Computed values

We ran DFT-r2SCAN on Cu4ScY [C2/m] and found that its B0 is 86 GPa.
When HfS4V [P2/m] is calculated with BEEF-vdW (remark: doubtful: it relaxed to a cell whose proportions differ from the given one's by over 8%), the heat of formation is -1.20 eV per atom.
We ran DFT-PBEsol on Al2Ga2S3Sr2Te5 [P1] and found that its heat of formation is -0.95 eV per atom.
We ran DFT-r2SCAN on silver antimony selenide (AgSbSe2) [Pnma] (remark: doubtful) and found that its ⟨ε∞⟩ is 11.44 and its static refractive index n(0) averaged over directions is 3.382.
We ran SOGGA on Pb2SeTe [P4/nmm] (+1.6% biaxial strain parallel to (001)) and found that its strain energy Es is 6.569 meV/atom and its ⟨σ∥⟩ (tension positive) is 2.080 GPa.
We ran mBJ on LiLuNiSn [F-43m] and found that its hole effective mass mh* harmonically averaged over directions is 0.242 m_e.
We ran MACE-MPA-0 (machine-learned potential) on As8Ga5In3 [P3m1] and found that its softest optical mode frequency at q = 0 (negative if unstable) is 23.27 1/cm.
We ran DFT (LDA) on AsCa2Cu2P [P-6m2] and found that its density of states within about 0.2 eV of the Fermi energy is 0.167 states/eV per atom.
We ran DFT-r2SCAN on MgSiO3 [R32] (at 2 GPa) and found that its dilatation ΔV/V is -0.856 %.
We ran DFT-PBEsol on CaInOSr2 [P4/mmm] and found that its density of states within about 0.4 eV of the Fermi energy is 0.523 states/eV per atom and its largest normal-mode wavenumber at the simulation cell's Brillouin-zone center is 380.1 1/cm.
We ran DFT-HSE06 on MgSrZn4 [P6/mmm] and found that its calculated bandgap energy is 0.00 eV.
We ran vdW-DF-cx on Al3As3GaP [R3m] (remark: doubtful: it includes the strain energy of another functional's geometry) and found that its heat of formation is -0.46 eV per atom.
We ran DFT-r2SCAN on germanium diphosphide (GeP2) [Pa-3] (remark: without LO-TO splitting) and found that its top zone-centre optical mode is 490 1/cm.
When GeO8Y4 [C2/m] is calculated with DFT-r2SCAN, the softest optical mode frequency at q = 0 (negative if unstable) is -222.8 1/cm, the ⟨ε∞⟩ is 3.811 and the static refractive index n(0) averaged over directions is 1.952. Measurements on GeO8Y4 (phase not stated) find a refractive index of 1.887.
We ran DFT-r2SCAN on Br3ClCsInRb2 [Pm] (-0.8% biaxial strain parallel to (001)) and found that its calculated bandgap energy is 3.62 eV.
We ran DFT-HSE06 on Ba2CuPd [Amm2] and found that its calculated bandgap energy is 0.00 eV.